{"formula": "rhombohedral Ag2PbGeCl6", "sg": "R3, rhombohedral", "xc": "HISS", "elastic constant C13 [GPa]": 8.45, "elastic constant C33 [GPa]": 13.90, "elastic constant C44 [GPa]": 3.83, "Poisson's ratio (Hill average)": 0.363, "longitudinal speed of sound in a polycrystal [km/s]": 2.089, "transverse speed of sound in a polycrystal [km/s]": 0.969}
{"formula": "rhombohedral Sc2InAl2N5", "sg": "R3m, rhombohedral", "xc": "GGA-PBEsol", "elastic constant C13 [GPa]": 95.61, "elastic constant C33 [GPa]": 476.9, "elastic constant C44 [GPa]": 129.7, "Poisson's ratio (Hill average)": 0.234, "longitudinal speed of sound in a polycrystal [km/s]": 8.788, "transverse speed of sound in a polycrystal [km/s]": 5.175}
{"formula": "tetragonal ordered Sr0.75Ca0.25H2", "sg": "I4/mmm, tetragonal", "xc": "HSE12s", "elastic constant C13 [GPa]": 18.44, "elastic constant C33 [GPa]": 80.16, "elastic constant C44 [GPa]": 26.68, "Poisson's ratio (Hill average)": 0.209, "longitudinal speed of sound in a polycrystal [km/s]": 5.301, "transverse speed of sound in a polycrystal [km/s]": 3.215}
{"formula": "rhombohedral RbICl2", "sg": "R-3m, rhombohedral", "xc": "GGA-PBEsol", "elastic constant C13 [GPa]": 7.74, "elastic constant C33 [GPa]": 15.15, "elastic constant C44 [GPa]": 6.98, "Poisson's ratio (Hill average)": 0.314, "longitudinal speed of sound in a polycrystal [km/s]": 2.232, "transverse speed of sound in a polycrystal [km/s]": 1.162}
{"formula": "tetragonal Ni2SnIn", "sg": "P4/mmm, tetragonal", "xc": "HSE12s", "elastic constant C13 [GPa]": 108.4, "elastic constant C33 [GPa]": 187.4, "elastic constant C44 [GPa]": 45.71, "Poisson's ratio (Hill average)": 0.356, "longitudinal speed of sound in a polycrystal [km/s]": 4.428, "transverse speed of sound in a polycrystal [km/s]": 2.094}
{"formula": "trigonal Y2H2ClI3", "sg": "P3m1, trigonal", "xc": "rVV10", "elastic constant C13 [GPa]": 9.83, "elastic constant C33 [GPa]": 35.99, "elastic constant C44 [GPa]": 7.51, "Poisson's ratio (Hill average)": 0.263}
{"formula": "tetragonal TiAgAl2", "sg": "P4/mmm, tetragonal", "xc": "GGA-PBEsol", "elastic constant C13 [GPa]": 104.6, "elastic constant C33 [GPa]": 136.7, "elastic constant C44 [GPa]": 78.85, "Poisson's ratio (Hill average)": 0.313, "longitudinal speed of sound in a polycrystal [km/s]": 5.794, "transverse speed of sound in a polycrystal [km/s]": 3.025}
{"formula": "tetragonal AgAlTe2", "sg": "P-4m2, tetragonal", "xc": "GGA-PBEsol", "elastic constant C13 [GPa]": 43.10, "elastic constant C33 [GPa]": 66.64, "elastic constant C44 [GPa]": 21.55, "Poisson's ratio (Hill average)": 0.353, "longitudinal speed of sound in a polycrystal [km/s]": 3.650, "transverse speed of sound in a polycrystal [km/s]": 1.738}
{"formula": "LiAgAl2S4", "sg": "I-4", "xc": "GGA-PBEsol", "elastic constant C13 [GPa]": 51.06, "elastic constant C33 [GPa]": 74.45, "elastic constant C44 [GPa]": 30.78, "Poisson's ratio (Hill average)": 0.334, "longitudinal speed of sound in a polycrystal [km/s]": 5.362, "transverse speed of sound in a polycrystal [km/s]": 2.678}
{"formula": "rhombohedral La2SeF2Cl2", "sg": "R-3m, rhombohedral", "xc": "HSE06+D3(BJ)", "elastic constant C13 [GPa]": 22.11, "elastic constant C33 [GPa]": 40.33, "elastic constant C44 [GPa]": 18.62, "Poisson's ratio (Hill average)": 0.269}
{"formula": "tetragonal ordered BaSe0.8Te0.2", "sg": "I4/m, tetragonal", "xc": "HSE06 hybrid DFT", "elastic constant C13 [GPa]": 13.25, "elastic constant C33 [GPa]": 80.86, "elastic constant C44 [GPa]": 15.43, "Poisson's ratio (Hill average)": 0.253, "longitudinal speed of sound in a polycrystal [km/s]": 3.612, "transverse speed of sound in a polycrystal [km/s]": 2.078}
{"formula": "tetragonal BaPbF4", "sg": "P4/mmm, tetragonal", "xc": "GGA-PBEsol", "elastic constant C13 [GPa]": 51.72, "elastic constant C33 [GPa]": 105.3, "elastic constant C44 [GPa]": 22.65, "Poisson's ratio (Hill average)": 0.342, "longitudinal speed of sound in a polycrystal [km/s]": 3.990, "transverse speed of sound in a polycrystal [km/s]": 1.957}
{"formula": "RhAl3S6", "sg": "R-3", "xc": "DFT-LDA", "elastic constant C13 [GPa]": 54.29, "elastic constant C33 [GPa]": 122.9, "elastic constant C44 [GPa]": 53.07, "Poisson's ratio (Hill average)": 0.244, "longitudinal speed of sound in a polycrystal [km/s]": 6.521, "transverse speed of sound in a polycrystal [km/s]": 3.795}
{"formula": "hexagonal BiSeI", "sg": "P6_3mc, hexagonal", "xc": "vdW-DF-cx", "elastic constant C13 [GPa]": 14.32, "elastic constant C33 [GPa]": 31.31, "elastic constant C44 [GPa]": 12.47, "Poisson's ratio (Hill average)": 0.271}
{"formula": "Zn3Se2Te", "sg": "P3m1", "xc": "GGA-PBEsol", "elastic constant C13 [GPa]": 35.19, "elastic constant C33 [GPa]": 108.5, "elastic constant C44 [GPa]": 23.19, "Poisson's ratio (Hill average)": 0.304, "longitudinal speed of sound in a polycrystal [km/s]": 4.145, "transverse speed of sound in a polycrystal [km/s]": 2.200}
{"formula": "CdRuF6", "sg": "R-3", "xc": "GGA-PBEsol", "elastic constant C13 [GPa]": 21.48, "elastic constant C33 [GPa]": 54.43, "elastic constant C44 [GPa]": 24.06, "largest spin moment on one atom [μB]": 1.260, "Poisson's ratio (Hill average)": 0.240, "longitudinal speed of sound in a polycrystal [km/s]": 2.867}
{"formula": "rhombohedral BaMg2P2O8", "sg": "R-3, rhombohedral", "xc": "GGA-PBEsol", "elastic constant C13 [GPa]": 37.10, "elastic constant C33 [GPa]": 69.36, "elastic constant C44 [GPa]": 46.52, "Poisson's ratio (Hill average)": 0.212, "longitudinal speed of sound in a polycrystal [km/s]": 5.959, "transverse speed of sound in a polycrystal [km/s]": 3.604}
{"formula": "rhombohedral RbSnAs", "sg": "R3m, rhombohedral", "xc": "GGA-PBEsol", "elastic constant C13 [GPa]": 12.97, "elastic constant C33 [GPa]": 50.68, "elastic constant C44 [GPa]": 15.57, "Poisson's ratio (Hill average)": 0.243, "longitudinal speed of sound in a polycrystal [km/s]": 3.274, "transverse speed of sound in a polycrystal [km/s]": 1.908}
{"formula": "rhombohedral ScIn3GaN5", "sg": "R3m, rhombohedral", "xc": "GGA-PBEsol", "elastic constant C13 [GPa]": 90.75, "elastic constant C33 [GPa]": 263.8, "elastic constant C44 [GPa]": 43.18, "Poisson's ratio (Hill average)": 0.336, "longitudinal speed of sound in a polycrystal [km/s]": 5.941, "transverse speed of sound in a polycrystal [km/s]": 2.953}
{"formula": "tetragonal Hf2Ir", "sg": "I4/mmm, tetragonal", "xc": "GGA-PBEsol", "elastic constant C13 [GPa]": 148.0, "elastic constant C33 [GPa]": 204.3, "elastic constant C44 [GPa]": 101.8, "Drude plasma energy (mean over directions) [eV]": 4.091, "Drude plasma energy (in the basal plane) [eV]": 3.880, "Drude plasma energy (along c) [eV]": 4.485}
{"formula": "Zn6SSe4Te", "sg": "P3m1", "xc": "GGA-PBEsol", "elastic constant C13 [GPa]": 36.80, "elastic constant C33 [GPa]": 122.9, "elastic constant C44 [GPa]": 22.94, "Poisson's ratio (Hill average)": 0.308, "longitudinal speed of sound in a polycrystal [km/s]": 4.353, "transverse speed of sound in a polycrystal [km/s]": 2.293}
{"formula": "rhombohedral Cd2Pb2SnS5", "sg": "R3m, rhombohedral", "xc": "GGA-PBEsol", "elastic constant C13 [GPa]": 53.69, "elastic constant C33 [GPa]": 96.21, "elastic constant C44 [GPa]": 32.55, "Poisson's ratio (Hill average)": 0.327, "longitudinal speed of sound in a polycrystal [km/s]": 3.963, "transverse speed of sound in a polycrystal [km/s]": 2.009}
{"formula": "tetragonal VCo3Al2", "sg": "P4/mmm, tetragonal", "xc": "GGA-PBEsol", "elastic constant C13 [GPa]": 167.2, "elastic constant C33 [GPa]": 287.5, "elastic constant C44 [GPa]": 133.6, "largest spin moment on one atom [μB]": 0.699, "Poisson's ratio (Hill average)": 0.302, "longitudinal speed of sound in a polycrystal [km/s]": 6.825}
{"formula": "trigonal Rb2SnH6", "sg": "P-3m1, trigonal", "xc": "HSE06 hybrid DFT", "elastic constant C13 [GPa]": 6.35, "elastic constant C33 [GPa]": 21.50, "elastic constant C44 [GPa]": 8.06, "Poisson's ratio (Hill average)": 0.230, "longitudinal speed of sound in a polycrystal [km/s]": 2.922, "transverse speed of sound in a polycrystal [km/s]": 1.730}
{"formula": "trigonal Sr3As2", "sg": "P-3m1, trigonal", "xc": "GGA-PBEsol", "elastic constant C13 [GPa]": 29.44, "elastic constant C33 [GPa]": 34.55, "elastic constant C44 [GPa]": 28.83, "Poisson's ratio (Hill average)": 0.291, "longitudinal speed of sound in a polycrystal [km/s]": 3.705, "transverse speed of sound in a polycrystal [km/s]": 2.010}
{"formula": "MgGaAl", "sg": "I4mm", "xc": "GGA-PBEsol", "elastic constant C13 [GPa]": 45.12, "elastic constant C33 [GPa]": 101.7, "elastic constant C44 [GPa]": 20.10, "Drude plasma energy (mean over directions) [eV]": 9.718, "Drude plasma energy (in the basal plane) [eV]": 10.28, "Drude plasma energy (along c) [eV]": 8.493}
{"formula": "rhombohedral CsLi2Sb", "sg": "R-3m, rhombohedral", "xc": "GGA-PBEsol", "elastic constant C13 [GPa]": 1.15, "elastic constant C33 [GPa]": 29.97, "elastic constant C44 [GPa]": 4.79, "Poisson's ratio (Hill average)": 0.213, "longitudinal speed of sound in a polycrystal [km/s]": 3.055, "transverse speed of sound in a polycrystal [km/s]": 1.844}
{"formula": "trigonal Li2HfBr6", "sg": "P-31m, trigonal", "xc": "rVV10", "elastic constant C13 [GPa]": 6.50, "elastic constant C33 [GPa]": 28.69, "elastic constant C44 [GPa]": 5.44, "Poisson's ratio (Hill average)": 0.270}
{"formula": "rhombohedral ZnSnSbBi", "sg": "R3m, rhombohedral", "xc": "DFT-LDA", "elastic constant C13 [GPa]": 27.48, "elastic constant C33 [GPa]": 75.09, "elastic constant C44 [GPa]": 18.13, "Poisson's ratio (Hill average)": 0.324, "longitudinal speed of sound in a polycrystal [km/s]": 3.210, "transverse speed of sound in a polycrystal [km/s]": 1.639}
{"formula": "Ba3Se2Te", "sg": "P-3m1", "xc": "N12", "elastic constant C13 [GPa]": 24.81, "elastic constant C33 [GPa]": 53.59, "elastic constant C44 [GPa]": 26.36, "Poisson's ratio (Hill average)": 0.257, "longitudinal speed of sound in a polycrystal [km/s]": 3.457, "transverse speed of sound in a polycrystal [km/s]": 1.977}
{"formula": "rhombohedral In2Al5As7", "sg": "R3m, rhombohedral", "xc": "GGA-PBEsol", "elastic constant C13 [GPa]": 36.29, "elastic constant C33 [GPa]": 129.7, "elastic constant C44 [GPa]": 30.65, "Poisson's ratio (Hill average)": 0.277, "Vickers hardness (empirical estimate) [GPa]": 5.287, "longitudinal speed of sound in a polycrystal [km/s]": 5.111}
{"formula": "hexagonal BaCdCO3F2", "sg": "P6_3/m, hexagonal", "xc": "GGA-PBEsol", "elastic constant C13 [GPa]": 29.88, "elastic constant C33 [GPa]": 77.39, "elastic constant C44 [GPa]": 24.01, "Poisson's ratio (Hill average)": 0.311, "longitudinal speed of sound in a polycrystal [km/s]": 4.234, "transverse speed of sound in a polycrystal [km/s]": 2.218}